Compound & System & Theory & Remark & Result \\
\hline
La/Ta co-substituted ZrO$_2$ (monoclinic, P21/c) with cation fractions of 6.25% and 6.25%, respectively & Zr$_{28}$La$_2$Ta$_2$O$_{64}$ SQS supercell, one configuration, matched to the polar phase's (001) plane at -2% biaxial strain, own lowest-energy orientation & r2SCAN+rVV10 & - & mean Bader charge of La 2.13 e; mean Bader charge of Zr 2.68 e; mean Bader charge of Ta 3.03 e; mean Bader charge of O -1.33 e \\
HfO$_2$ (polar orthorhombic, No. 29) doped with La and Nb on 6.25% and 6.25% of the cation sites respectively & (001) film, in-plane biaxial strain 0%, a single quasi-random Hf$_{28}$La$_2$Nb$_2$O$_{64}$ configuration & r2SCAN+rVV10 & - & mean Bader charge of La 2.15 e; mean Bader charge of Hf 2.73 e; mean Bader charge of Nb 2.87 e; mean Bader charge of O -1.35 e \\
HfO$_2$ (polar orthorhombic, No. 29) doped with La and Mo on 6.25% and 3.12% of the cation sites respectively & 0 GPa, Hf$_{29}$La$_2$MoO$_{64}$ quasirandom supercell, single configuration & r2SCAN+rVV10 & - & mean Bader charge of La 2.15 e; mean Bader charge of Hf 2.73 e; mean Bader charge of Mo 2.84 e; mean Bader charge of O -1.35 e \\
HfO$_2$ (polar orthorhombic, No. 29) doped with La and Nb on 12.5% and 12.5% of the cation sites respectively & 0 GPa, Hf$_{24}$La$_4$Nb$_4$O$_{64}$ quasirandom supercell, single configuration & r2SCAN+rVV10 & - & mean Bader charge of La 2.14 e; mean Bader charge of Hf 2.73 e; mean Bader charge of Nb 2.86 e; mean Bader charge of O -1.33 e \\
P21/c monoclinic phase of HfO$_2$ with La dopants at 12.5% of cation sites and charge-neutralizing O vacancies at 3.12% of sites & Hf$_{28}$La$_4$O$_{62}$ SQS supercell, one configuration, matched to the polar phase's (001) plane at 0% biaxial strain, own lowest-energy orientation & r2SCAN+rVV10 & - & mean Bader charge of La 2.14 e; mean Bader charge of Hf 2.71 e; mean Bader charge of O -1.36 e \\
polar orthorhombic (Pca21) ZrO2 with La on 6.25% of the cation sites, Ti on 3.12% of the cation sites and compensating vacancies on 1.56% of the O sites & stress-free, one quasi-random Zr29La2TiO63 cell & r2SCAN+rVV10 & - & mean Bader charge of La 2.14 e; mean Bader charge of Zr 2.68 e; mean Bader charge of Ti 2.34 e; mean Bader charge of O -1.34 e \\
Hf$_{0.5}$Zr$_{0.5}$O$_2$ in the tetragonal P42/nmc structure with La replacing 6.25% of the cations, charge-balanced by vacancies on 1.56% of the O sites & Hf$_{15}$Zr$_{15}$La$_2$O$_{63}$ SQS supercell, one configuration, matched to the polar phase's (111) plane at +1% biaxial strain, own lowest-energy orientation & r2SCAN+rVV10 & the tetragonal cell is distorted, and is tetragonal only on average & mean Bader charge of La 2.15 e; mean Bader charge of Hf 2.73 e; mean Bader charge of Zr 2.69 e; mean Bader charge of O -1.36 e \\
Hf$_{0.5}$Zr$_{0.5}$O$_2$ in the tetragonal P42/nmc structure with La replacing 12.5% of the cations, charge-balanced by vacancies on 3.12% of the O sites & Hf$_{14}$Zr$_{14}$La$_4$O$_{62}$ SQS supercell, one configuration, matched to the polar phase's (001) plane at +2% biaxial strain, own lowest-energy orientation & r2SCAN+rVV10 & the tetragonal cell is distorted, and is tetragonal only on average & mean Bader charge of La 2.16 e; mean Bader charge of Hf 2.73 e; mean Bader charge of Zr 2.68 e; mean Bader charge of O -1.36 e \\
P21/c monoclinic phase of ZrO$_2$ with La dopants at 6.25% of cation sites and charge-neutralizing O vacancies at 1.56% of sites & Zr$_{30}$La$_2$O$_{63}$ SQS supercell, one configuration, matched to the polar phase's (001) plane at 0% biaxial strain, own lowest-energy orientation & r2SCAN+rVV10 & - & mean Bader charge of La 2.13 e; mean Bader charge of Zr 2.68 e; mean Bader charge of O -1.34 e \\
monoclinic (P21/c) ZrO2 with La on 6.25% of the cation sites and Nb on 6.25% of the cation sites & clamped to the polar phase's (001) plane at 0% biaxial strain, in its own lowest orientation, one quasi-random Zr28La2Nb2O64 cell & r2SCAN+rVV10 & - & mean Bader charge of La 2.14 e; mean Bader charge of Zr 2.68 e; mean Bader charge of Nb 2.87 e; mean Bader charge of O -1.33 e \\
La,Al-codoped polar orthorhombic (Pca2_1) Hf$_{0.5}$Zr$_{0.5}$O$_2$ with La on 3.12% and Al on 3.12% of the cation sites and compensating vacancies on 1.56% of the O sites & 0 GPa, Hf$_{15}$Zr$_{15}$LaAlO$_{63}$ quasirandom supercell, single configuration & r2SCAN+rVV10 & - & mean Bader charge of La 2.12 e; mean Bader charge of Hf 2.73 e; mean Bader charge of Zr 2.69 e; mean Bader charge of Al 2.59 e; mean Bader charge of O -1.36 e \\
tetragonal (P42/nmc) ZrO$_2$:La,F with La at a cation-site fraction of 6.25% and F at an anion-site fraction of 3.12% & 0 GPa, Zr$_{30}$La$_2$O$_{62}$F$_2$ quasirandom supercell, single configuration & r2SCAN+rVV10 & - & mean Bader charge of La 2.16 e; mean Bader charge of Zr 2.69 e; mean Bader charge of O -1.35 e; mean Bader charge of F -0.80 e \\